compound & space group & theory & remark & bulk modulus [GPa] \\
\hline
InAg$_2$Ti & Fm$\bar{3}$m, No. 225 & PET-OMAD-S (machine-learned potential) & - & 109 \\
AlNaS$_2$ & R3m, No. 160 & PET-OMat-S (machine-learned potential) & - & 57 \\
RhIr$_2$V & P4/mmm, No. 123 & optB88-vdW & - & 300 \\
Al$_2$Ni$_3$PdTi$_2$ & P$\bar{4}$m2, No. 115 & PBEsol & - & 179 \\
InAg$_2$Au & I$\bar{4}$m2, No. 119 & PBEsol & - & 116 \\
Cd7Se6Te & R3m & Stillinger-Weber (force field) & - & 51 \\
Al$_3$SbTe$_2$ & Immm, No. 71 & PBEsol & - & 64 \\
HfCo2B2 & I4/mmm & MACE-MPA-0 (machine-learned potential) & - & 254 \\
Al$_4$TiY & F$\bar{4}$3m, No. 216 & HSE06 & - & 99 \\
PdY$_2$Ge & Amm2, No. 38 & PBEsol & - & 88 \\
NiHf$_2$S$_4$ & Cm, No. 8 & N12 & - & 80 \\
Lu2SSeH2 & P-3m1 & PBEsol & - & 99 \\
Hf$_2$Sc$_3$LuC$_4$ & C2, No. 5 & PBEsol & - & 136 \\
Au$_3$Na$_2$KAs$_2$ & R$\bar{3}$m, No. 166 & PBEsol & - & 34 \\
HfYAs & P4/nmm, No. 129 & PET-MAD-S 1.6 (machine-learned potential) & - & 83 \\
RhAgSe$_2$ & R$\bar{3}$m, No. 166 & PBEsol & - & 88 \\
CaSr$_5$Ge$_2$O$_2$ & I4/mmm, No. 139 & PBEsol & - & 52 \\
GaZrSc$_2$ & P4/mmm, No. 123 & HSEsol & - & 85 \\
MgSrSe$_2$ & R3m, No. 160 & PET-MAD-S 1.6 (machine-learned potential) & - & 52 \\
PbSr$_2$S$_3$ & P$\bar{3}$m1, No. 164 & PBEsol & - & 55 \\
InCsO$_2$ & R$\bar{3}$m, No. 166 & PBEsol+D3 & - & 96 \\
V6RhPd & Pm-3 & SevenNet-0 (machine-learned potential) & - & 217 \\
ZnRhNiTa & I$\bar{4}$m2, No. 119 & SevenNet-l3i5 (machine-learned potential) & doubtful: it relaxed to a cell whose proportions differ from the given one's by over 8% & 195 \\
ordered InP$_{0.75}$Sb$_{0.25}$ & Amm2, No. 38 & PET-MAD-S 1.6 (machine-learned potential) & - & 58 \\